* HCl-mediated Ge–O bond scission in the SiGe model cluster Ge(SiH<sub>3</sub>)<sub>3</sub>-OH in water, 3 more waters included explicitly, 1 mol dm⁻³ etchant with its components already associated, proceeds associatively: ωB97M-V/C-PCM//B3LYP-D4 (remark: this method missed its lab check; no saddle was found, so a constrained structure stands in for it) G<sub>rel</sub>(TS2) at 25 °C (Ge–O bond rupture, isolated reactants = 0) -13.8 kJ mol⁻¹
* the aqueous oxidation of the Si-C bond of Si(OSiH3)2(OH)-CH3 (a cluster model of a low-k organosilicate) by H2O2, 3 further explicit waters, etchant at 1 mol/L, multistep oxidation: LC-ωPBE-D3(BJ)/SMD//B3LYP-D4 (remark: this method missed its lab check; in ωB97M-V/SMD it lies below a neighboring minimum, so is no barrier from that side) free energy of TS1 with respect to the isolated reactants at 25 °C (Si–O formation with 2 H transfers) 98.9 kJ mol⁻¹
* polar o-phase (Pca21) Hf<sub>0.5</sub>Zr<sub>0.5</sub>O<sub>2</sub>(001) with TiC(110) top and bottom contacts shorted together, 8 cation planes thick, ordered alloy, rock-salt TiC strained to fit the film, single domain, polarization counted from cubic fluorite: PBEsol on r2SCAN+rVV10 geometries (remark: the same calculation in r2SCAN+rVV10 missed its lab check; an electrode reconstructed; an interface reacted; includes any change in the interface's bonding) switching-induced shift of the electron injection barrier (P away from minus toward the electrode) 0.51 eV
* clean (0001) surface of cobalt, C atom (in C2H5N; bonded to 3 H and N) of the adsorbed product of the step NMe2* → MeN=CH2* + H* (earlier: NMe2 is adsorbed alone), adsorption density 1.19 nm⁻²: r2SCAN on r2SCAN+rVV10 geometries (remark: the product may have lower forms) Bader effective charge of carbon in the ground state 0.38 e, Bader charge of C with the core hole (hole charge included) -0.77 e, increase in the adsorbate's Bader electron population with the core hole (an overestimate of the charge transfer) 0.58
* wurtzite Zn0.67Mg0.33O with Se on 4.17% of the anion sites, stress-free, one quasi-random Zn32Mg16O46Se2 cell: DFT-LDA (remark: not checked against measurements) clamped static relative permittivity perpendicular to the c axis 7.95, ε<sub>zz</sub> (static, z ∥ c) at constant strain 9.09
* clean (0001) surface of ruthenium, band of the symmetric C-H stretch of CH3 bonded to C (2 modes per cell) at the reacting site after the step ZnEt* → Zn* + Et* (earlier: ZnEt2 dissociates at its bond to Et), 1.0 nm² supercell: DFT (PBEsol) (remark: such values missed their lab check in r2SCAN+rVV10; the product may have lower forms) harmonic vibrational frequency (intensity-weighted average) 2918 cm^-1
* aqueous AlCl2(H2O)-NHAl(OH)2(H2O) + H3PO4 reaction (Al–N cleavage, AlN cluster model), 3 further explicit waters, etchant at 1 mol/L, a path on which the metal first binds the new group: B3LYP-D4/C-PCM (remark: this method missed its lab check; the metal has fewer neighbors than in many solids, so may react far more easily than its film; the metal may hold too few waters; ωB97M-V's barriers on metals are below measured ones; forms with a further bridge, which can be much lower, were left out) Gibbs free energy rise ΔG (25 °C, between the two barrier-defining points of ωB97M-V) 52.8 kJ mol⁻¹
* decomposition of surface-bound NHN to surface-bound N<sub>2</sub> and hydrogen adatom on Rh(100): harmonic transition-state theory on optB88-vdW//rev-vdW-DF2 (remark: the same calculation in rev-vdW-DF2 missed its lab check on barriers) log10(k<sub>f</sub>/s⁻¹) at 200 °C 5.9, log10(k<sub>f</sub>/s⁻¹) at 300 °C 7.2, log10(k<sub>f</sub>/s⁻¹) at 400 °C 8.2, log10 of the reverse rate coefficient in s⁻¹ per surface site at 300 °C, for unit coverages of the reacting species 2.7
* bare WC(0001), ending in W, ordered monolayer of the phosphonic acid C10H6F17O3P (R-PO(OH)2 → RPO3H* + ½ H2, R = 1H,1H,2H,2H-perfluorodecyl), coverage 2.73 molecules nm⁻², 1 per surface cell: rev-vdW-DF2 (remark: this kind of calculation missed its lab check) z<sub>max</sub>(molecules) − z<sub>max</sub>(uncoated surface), excluding H atoms 13.2 angstrom
* (101) face of α-cristobalite (SiO<sub>2</sub>) bearing 4.9 single silanols (≡Si–OH) per square nanometre, reaction O-Al(iBu)2* + H2O → O-Al(iBu)(OH)* + isobutane (co-reactant's ligand exchange; following O-H* + Al(iBu)3 → O-Al(iBu)2* + isobutane; the grafted Al is bonded to one O and one OH of the surface), 1.63 nm² surface cell: HSE06-D3(BJ)//r2SCAN+rVV10 with a CCSD(T) cluster correction (remark: not checked against measurements; includes a rearrangement of the surface) E<sub>ads</sub> before reaction (negative = bound) -0.88 eV
* reaction 4 TiCpCl3(g) + 2 SiH4(g) → TiSi2(s) + 3 TiCl4(g) + 26/3 C2H2(g) + 8/3 CH4(g): r2SCAN+rVV10//rev-vdW-DF2 (remark: this method missed its lab check, putting depositions too far uphill) electronic reaction energy ΔE<sub>r</sub> 19.10 eV, Gibbs free energy of reaction at 200 °C and 1 bar partial pressure of each gas 12.25 eV, Gibbs free energy of reaction at 300 °C and 1 bar partial pressure of each gas 10.91 eV, Gibbs free energy of reaction at 400 °C and 1 bar partial pressure of each gas 9.57 eV
* Re-doped 2H-MoS<sub>2</sub> (P63/mmc) with 4.17% of Mo sites substituted (7.7×10²⁰ cm⁻³), periodically doped layered bulk, dopants neutral, r2SCAN+rVV10 cell kept as before doping: r2SCAN+rVV10 (remark: not checked against measurements; rough, as the carriers share unlike valleys) direction-averaged linear strain of the lattice at zero stress -0.062 %, relative c-axis expansion expected on cell optimization -0.206 %, lattice strain perpendicular to the c axis upon cell relaxation 0.010 %, lattice strain Δa/a<sub>0</sub> normalised by the number of dopant atoms per unit volume -0.81 Å^3, calculated band gap change due to dopant-induced lattice strain alone -0.011 eV
* gas-phase protonolysis of (EtCp)Rh(CO)2 by CH<sub>3</sub>OH, giving Rh(CH<sub>3</sub>O)(CO)<sub>2</sub> and EtCpH, EtCpH: 1-ethylcyclopentadiene: PBE0-D3(BJ)//ωB97X-D3(BJ) (remark: the same calculation in ωB97M-V missed its lab check on transition metals' reaction enthalpies) enthalpy of reaction at 298 K 176.9 kJ mol⁻¹
* MoO<sub>2</sub>Cl<sub>2</sub> on the bare (11-20) face of 4H-SiC, coverage 0.93 × 10¹⁴ cm⁻², molecular state: r2SCAN+rVV10 (remark: this method missed its lab check; partly dissociated, with a bond stretched by over 18%) E<sub>ad</sub> (negative values indicate attraction to the surface) -5.13 eV
* amorphous 1:4:1 indium-gallium-zinc oxide, Ga atom (bonded to 4 O at 1.84 to 1.94 Å), defect-free quenched configuration #8: HSE06 on r2SCAN geometries (remark: such values missed their lab check; a learned potential made the glass) gallium-71 quadrupolar coupling C_Q -13.4 MHz
* one Cl atom on suspended monolayer hexagonal BN with a single B vacancy, its 3 rim atoms substituted with O: r2SCAN+rVV10 (remark: barely checked against measurements) energy released on binding the free atom at its most stable site 0.63 eV, energy relative to ½ Cl<sub>2</sub>, at its deepest site 0.66 eV, change in adsorption energy from the pristine sheet to the deepest site, negative if more strongly bound 0.00 eV
* β-Si3N4(0001) with 6.0 F and 6.0 NH per nm², band of the Si-F stretch of F bonded to Si (mixed with the antisymmetric Si-N stretch of NH bonded to two Si; motion of the slab's own bonds; 9 modes per cell), 1.5 nm² supercell: DFT (PBEsol) (remark: not checked against measurements; rough, from few k-points) sum of the two in-plane components of the infrared intensity per cell 540 km/mol
* the aqueous cleavage of the Si-O bond of Si(OSiH3)2(O⁻)-OSiH3 (a cluster model of SiO2 in an alkali) by HF2⁻, 3 further explicit waters, etchant at 1 mol/L, associative path: ωB97M-V/C-PCM//B3LYP-D4 (remark: this method missed its lab check; continuum solvation is poor at so high a charge) largest free energy barrier at 25 °C measured from the reactants or any preceding minimum 50.1 kJ mol⁻¹, log10 of the reaction rate per bond in 1/s from the Eyring equation at 25 °C with 1 M etchant 4.0
* Al<sub>3</sub>Ta(110) surface reaction TaF<sub>5</sub>* → TaF<sub>4</sub>* + F* (Al-terminated slab, 17.2 at./nm² of preadsorbed Al), 1.4 nm² surface supercell: harmonic transition-state theory on r2SCAN+rVV10//rev-vdW-DF2 (remark: the same calculation in rev-vdW-DF2 missed its lab check on clean surfaces' barriers; may be too fast, as any rise to the separated fragments isn't counted) log10(k<sub>f</sub>/s⁻¹) at 200 °C 9.0, log10(k<sub>f</sub>/s⁻¹) at 300 °C 9.6, log10(k<sub>f</sub>/s⁻¹) at 400 °C 10.0, log₁₀ of the surface reaction probability per collision from the gas phase at 300 °C 0.0
* amorphous 1:3:6 indium-gallium-zinc oxide, O atom (bonded to 2 Ga and 1 Zn at 1.84 to 2.01 Å), defect-free quenched configuration #5: HSE06 on r2SCAN geometries (remark: such values missed their lab check; a learned potential made the glass) C_Q(¹⁷O) 5.61 MHz
* amorphous ternary oxide containing indium and gallium in a mole ratio of 2 to 1, O atom (of a hydroxyl; neighbours In at 2.17 Å (which has 6 O), In at 2.19 Å (6 O), In at 2.24 Å (6 O); H at 1.013 Å; 1.01 Å from the defect) at interstitial H (charge +1; as a hydroxyl; nearest metals In at 2.4 Å, In at 2.6 Å, In at 2.7 Å, In at 2.7 Å and Ga at 2.9 Å), broadening width 1 eV, energies corrected to reproduce the experimental peak in ZnO: LAK with a full core hole on r2SCAN geometries (remark: not checked against measurements; a learned potential made the glass) O K-edge XAS peak cross-section (1st of 4 peaks) 0.67 Mb, X-ray absorption cross-section σ at the 2nd of 4 O K-edge peaks 1.18 Mb, O K-edge XANES peak cross-section (peak 3 of 4) 1.15 Mb, cross section at the 4th of 4 maxima in the O K-edge XANES 0.29 Mb
* diamond(111), with one H on each top C atom, after adsorbing 13.7 H per nm², reaction 1/2 H2(g) → H(surface), 0.88 nm² cell: r2SCAN+rVV10 (remark: this method missed its lab check on metals; a rebuilt layer, which a real surface needn't reach) avg. reaction energy, zero to current coverage 0.13 eV, coverage-averaged reaction energy, 9.1 nm⁻² → this coverage -0.27 eV
* SiF* on Si-terminated tetragonal WSi<sub>2</sub>(112) with O* preadsorbed at 12.1 nm⁻², 1.24 nm² surface supercell: rev-vdW-DF2 (remark: the surface itself rearranges; the layer rearranges into a higher form than its reference, and a lower one may exist; an adsorbed state may be short-lived; may include a further rebuilding of the surface) net Bader charge of the adsorbate -0.05 e, ΔΦ<sub>ads</sub> 0.26 eV, upper end of the adsorbate's harmonic vibrational spectrum 802 cm^-1
* an O vacancy with added F near the interface of orthorhombic Hf0.5Zr0.5O2(100) on amorphous SiO2, 5.7 Å into the amorphous SiO2 from interface 1: HSE06 hybrid DFT (remark: one site in one model) net spin moment of the cell at charge 0 1 Bohr magnetons, shortest bond distance from the F atom, to a neighbouring Si, charge state 0 1.577 angstrom, q<sub>IAO</sub>(F), charge state 0 -0.54 e, max. Hirshfeld spin per atom (Si, q = 0) 0.67 Bohr magnetons